Computed values

Formula  System  Theory  Remark  Minimum nonbonded Si(ads)···F(surf) distance [angstrom]  Largest change in Si–H bond distance upon adsorption [angstrom]
SiH$_{4}$ on the Si(100)-(2×1):F surface, one F on every dimer atom  adsorbed without dissociation, 0.85/nm²  r2SCAN+rVV10  -  3.05  0.014
SiH$_{2}$ adsorbed at the fluorinated (0001) face of α-Al$_{2}$O$_{3}$, 15.3 bridging F per square nanometre  adsorbed without dissociation, 0.73/nm²  r2SCAN+rVV10  at best metastable, as a reacted form is lower in r2SCAN+rVV10  2.46  -0.001